crystal & system & method & remark & passivation reaction energy (negative if exothermic) exchanging atoms with Si and α-Ga (Fermi level at mid-gap of GaAs) [eV] \\
\hline
Ga dangling bond (backed by two As and one O) with Si in place of the Ga near the interface of Al2O3 on Ga-terminated GaAs(001) & 0.5 Å into the GaAs from interface 2, the lower cation-terminated (001) face of GaAs against Al2O3 & HISS & one site in one model; a hybrid's energy for a metal is a doubtful reference; not checked against measurements & 0.36 \\